Calculated properties

[RPBE//r2SCAN+rVV10] a-SiO₂ surface, OH coverage 4.1 nm⁻², etch step (*O)SiF3 + H2O(g) → *OH + SiF3(OH)(g) (H2O breaking the last Si-O back bond; once the site has reacted with 2 HF), initial Si site coordination: 3 F at 1.56/1.57/1.57 Å + 1 O at 1.60 Å, A_cell = 1.45 nm² (remark: not checked against measurements; one patch of a glass that a learned potential made; one site of one small amorphous model; the surface is metastable, as it has a lower form): adsorption energy of the unreacted molecule (negative = exothermic) = -0.02 eV, energy change of reaction, separated reactants to products after desorption = 0.02 eV, ΔE (separated reactants → separated products, best site) = -0.11 eV, reaction energy with products still adsorbed, relative to the separated reactants = -0.02 eV
[r2SCAN+SOC + Boltzmann transport with a constant mean free path] Heusler Ni₂NbGa, r2SCAN lattice parameters and atomic positions (remark: not checked against measurements; the lattice has imaginary phonons at 295 K in one or more functionals): orbital MR (B ⊥ I, Bλ = 100 T nm, three-axis average) = 0.56 %, orbital MR (B ⊥ I, Bλ = 1000 T nm, three-axis average) = 34 %, ordinary (orbital) longitudinal magnetoresistance averaged over three axes at a field–mean-free-path product of 100 T nm = 0.18 %, ordinary (orbital) longitudinal magnetoresistance averaged over three axes at a field–mean-free-path product of 1000 T nm = 4.0 %
[LDA] Gd-doped layered hexagonal AlN (8.33% of cation sites, layers held flat), wz (0001) in-plane lattice, ε∥ = -3%, 1 SQS, Al₄₄Gd₄N₄₈ (remark: not checked against measurements): energy relative to the wurtzite film = 639.6 meV per formula unit
[rev-vdW-DF2] bilayer of H-WSTe (Te-W-S from the bottom) on MoSe2 in AbA BcB stacking, registry given bottom first, anions in caps, strained to a shared lattice constant a (remark: not checked against measurements): potential step ΔV (upper minus lower vacuum) = -1271.9 mV, interlayer C-mode frequency (rigid-layer approximation) = 14.5 1/cm, interlayer breathing mode frequency in the rigid-layer approximation = 27.1 1/cm
[harmonic transition-state theory on r2SCAN+rVV10//rev-vdW-DF2] the reaction AlHCl2* → AlHCl* + Cl* on Al-terminated θ-CuAl2(001) (remark: the same calculation in rev-vdW-DF2 missed its lab check on barriers): log10(kf/s⁻¹) at 200 °C = 8.8, log10(kf/s⁻¹) at 300 °C = 9.5, log10(kf/s⁻¹) at 400 °C = 9.9, log10 of the reverse rate constant in s⁻¹ at 300 °C, per site at unit coverages = 10.6, base-10 logarithm of the reactive sticking coefficient at 300 °C = 0.0
[transition-state theory on HSE06-D3(BJ)//r2SCAN+rVV10] amorphous HfO₂ surface bearing 6.7 OH groups per nm², reaction O-H* + HfCl4 → O-HfCl3* + HCl at a full inhibitor layer of hexanethiol (bound by HexSH + OH* → C6H13S* + H2O; 4.2 per nm²), less one molecule per cell,, 1.19 nm² supercell, gas pressure 10 Pa (remark: not checked against measurements; a higher saddle may lie on the way; an unconfirmed saddle; one patch of a glass that a learned potential made; with estimated vibrations): Arrhenius activation energy Ea with the adsorbed state as initial state, T = 250 °C = 0.81 eV, log10 of the rate constant from the adsorbed state in s⁻¹ at 250 °C = 5.4, log10(k_−1/s⁻¹) for the reverse step at 250 °C = 9.4, log10 of the reactive sticking coefficient at 250 °C = 0.0
[r2SCAN+rVV10] clean Cu(100), full inhibitor layer of aniline (bound by aniline → C6H6N* + ½ H2), lateral cell area 1.01 nm², 3.9 molecules per square nanometre: largest opening diameter after removal of the most weakly bound molecule = 2.9 Å, van der Waals footprint of the molecules as a fraction of the surface area = 0.94, diameter of the widest gap between adsorbed molecules = 1.2 Å, average height of each molecule's highest atom above the surface = 5.8 Å
[B2GP-PLYP-D3(BJ)//ωB97X-D3(BJ)] gas-phase dissociative ionization e⁻ + SnHMe3 → SnMe3 + H⁺ + 2 e⁻ (remark: not checked against measurements): thermodynamic energy threshold E_thr at 0 K = 16.74 eV
[r2SCAN+rVV10] wurtzite AlN with Lu on 16.7% of the cation sites, (0001) film at +2% biaxial strain, one quasi-random Al40Lu8N48 cell, uniform polarization reversal through the layered hexagonal structure: cell volume per cation at the saddle point = 20.65 Å³, axial ratio c/a at the transition state = 1.362, computed band gap Eg (at the transition state) = 2.59 eV
[CCSD(T)//ωB97X-D3(BJ)] gaseous TiCpCl, name: chloro(cyclopentadienyl)titanium (remark: not checked against measurements): vertical IP = 6.89 eV, adiabatic ionization energy = 6.77 eV, vertical electron affinity = 0.49 eV
[a collision-limit estimate on CCSD(T)//PBE0-D3(BJ) with Lindemann falloff] gas-phase reaction MoO2F → MoO2 + F (remark: not checked against measurements; a large T1 diagnostic): upper-limit log10 k (k in s⁻¹) at 300 °C with 100 Pa of N₂ as bath gas = -37.7
[ωB97M-V//ωB97X-D3(BJ)] gas-phase dissociative ionization e⁻ + SiH2(iPr) → SiH2 + iPr⁺ + 2 e⁻ (remark: not checked against measurements): thermodynamic energy threshold E_thr at 0 K = 9.55 eV
[r2SCAN] O-deficient site (V_O) with added N close to the a-Al₂O₃/a-In₃GaZn₂O₈ interface, z = 0.4 Å into amorphous In₃GaZn₂O₈, with z = 0 at interface 1 (remark: one site in one model; a lower structure may be missing; not checked against measurements): binding energy of N relative to a free N atom (positive if bound), Fermi level at the VBM of amorphous In₃GaZn₂O₈ = 0.15 eV, E_bind of N (isolated-atom reference, positive = stable against loss of the atom), EF at mid-gap of amorphous In₃GaZn₂O₈ = 1.04 eV, Eb(N) at EF = EC of a-In₃GaZn₂O₈ (vs. free N atom, Eb > 0 means bound) = 2.22 eV
[LDA] cubic rocksalt (B1) GaN with calcium and tantalum substituting 4.17% and 2.08% of the cations, respectively, fully relaxed, single Ga₄₅Ca₂TaN₄₈ SQS (remark: the same calculation in r2SCAN+rVV10 missed its lab check): relative energy (wurtzite phase = 0) = 746.8 meV per formula unit
[r2SCAN+rVV10] a free-standing (101) film of 8 cation layers cut from polar orthorhombic (Pca21) Hf0.5Zr0.5O2, polar axis c, Hf and Zr in alternate planes, at -3% biaxial strain, bare, faces named by its polarization as cut (remark: not checked against measurements; the film left that phase as it relaxed, and what it became depends on the search): average bond length in cation layer 7 from the positive polar surface = 2.095 Å, average bond length in cation layer 8 from the positive polar surface = 2.055 Å
[transition-state theory on optB88-vdW//r2SCAN+rVV10] bare Mo(110), reaction [C4H9S]* + Mo(MeCp)(CO)2(NO) → [C4H9S]Mo(MeCp)(CO)(NO)* + CO (Mo(MeCp)(CO)2(NO) = dicarbonyl(methylcyclopentadienyl)(nitrosyl)molybdenum) at a full inhibitor layer of butanethiol (bound by BuSH → C4H9S* + ½ H2; 5.9 per nm²), 1.54 nm² cell, gas at 10 Pa (remark: not checked against measurements; from a constrained structure, not a true saddle; with estimated vibrations): log10 of the rate constant from the adsorbed state in s⁻¹ at 250 °C = -42.6
[rev-vdW-DF2] interstitial B atom beneath the TaSi₂(101̄2) surface with Si termination, B areal density 1.0 nm⁻², energetically preferred site between 2.15 and 4.3 Å deep: frozen-host frequency of the lowest-lying of the three vibrational modes of the boron atom = 474 1/cm, middle of three vibrational eigenfrequencies with only the B atom free to move = 531 1/cm, B vib. freq. (fixed host, max. of 3 modes) = 644 1/cm
[HSE06 on r2SCAN geometries] amorphous InGaZnO₄ quenched at 270 K/ps, O atom (bonded to 4 In at 2.18 to 2.27 Å), undefected host, quenched structure no. 8 (remark: such values missed their lab check; a learned potential made the glass): electric quadrupole coupling constant C_Q of the O-17 nucleus = -2.18 MHz
[HSE06-D3(BJ)//r2SCAN+rVV10 with a ωB97M-V cluster correction] otherwise H-terminated Ge(001)-(2×1), reaction Si4H10(g) → Si2H5* + Si2H5* (dissociative adsorption) at the two atoms of one dimer (bare Ge and bare Ge), cell cross-section 2.56 nm² parallel to the surface (remark: r2SCAN+rVV10 missed its lab check on barriers): activation energy from the adsorbed state = 0.30 eV, relative energy of the transition state (zero = separated reactants) = -0.53 eV, Ea,rev = 2.08 eV, ΔE‡_overall, largest rise from any state to a subsequent one = 0.30 eV
[PBEsol on r2SCAN geometries] trigonal ditantalum carbide (#164), substitutional Si impurity at the C site (Si_C) (remark: not checked against measurements): E_sol(Si), μ_Si = E_bulk(Si), μC = E(diamond) = 3.98 eV
[r2SCAN] amorphous Ga-Zn oxide (Ga:Zn = 1:5), Zn atom (with a share of the trapped electrons; neighbours O at 1.95 and 1.99 Å; nearest metal Zn at 2.39 Å; 1.36 Å from the defect) at an O vacancy (charge 0; the missing O was bonded to 4 Zn; nearest metals Zn at 1.4 Å, Zn at 1.9 Å, Zn at 1.9 Å, Ga at 3.3 Å and Zn at 3.5 Å) (remark: not checked against measurements; a learned potential made the glass; with the core hole its sign may differ): initial-state zinc 1s core-electron binding energy minus its mean value in the film without defects = 1.38 eV, initial-state Zn 1s core-level binding energy shift relative to the same atom in the defect-free structure = 0.79 eV
[harmonic transition-state theory on r2SCAN+rVV10//rev-vdW-DF2] Al(N(CH₃)₂)2Cl* → Al(N(CH₃)₂)Cl* + N(CH₃)₂* on the Al/Rh-terminated RhAl(110) surface (remark: the same calculation in rev-vdW-DF2 missed its lab check on barriers): log10(kf/s⁻¹) at 200 °C = 6.4, log10(kf/s⁻¹) at 300 °C = 7.6, log10(kf/s⁻¹) at 400 °C = 8.5, log10 of the reverse rate constant in s⁻¹ at 300 °C, per site at unit coverages = 7.3, base-10 logarithm of the reactive sticking coefficient at 300 °C = 0.0
[HSE06 on r2SCAN geometries] amorphous mixed oxide of indium, gallium and zinc in the atomic proportions 1:4:1, In atom (with a share of the trapped electrons; neighbours O at 2.10, 2.14, 2.21 and 2.57 Å; nearest metal Ga at 2.67 Å; 1.56 Å from the defect) at an O vacancy holding one H (charge -1; as H on metal; the missing O was bonded to 1 In and 2 Ga; nearest metals Ga at 1.5 Å, In at 1.6 Å, Ga at 2.3 Å, Ga at 3.3 Å and Zn at 3.6 Å) (remark: such values missed their lab check, which had only other elements; a learned potential made the glass; metals trap two of the electrons, and in HSE06 such forms are almost never as stable as charge +1): indium-115 quadrupolar coupling C_Q = -312 MHz, electric field gradient asymmetry parameter = 0.43
[r2SCAN+rVV10] non-crystalline SiC hydrogenated to 42 at.% H (cell formula Si₄₀C₄₄H₆₀), one Ne atom (remark: not checked against measurements; the glass is a bond-switching model): median percolation barrier for permeation through 5 glass cells, each measured from the free gas = 0.86 eV, E_perm incl. ZPE (top of easiest path through the glass vs. free gas, median of 5 cells) = 0.89 eV, migration barrier from the lowest-energy site to the highest saddle point on the most favorable path through the glass, median across 5 simulation cells = 0.99 eV, migration energy Em including zero-point energy (highest point of the easiest path across the glass, relative to the most stable site, 5-cell median) = 1.01 eV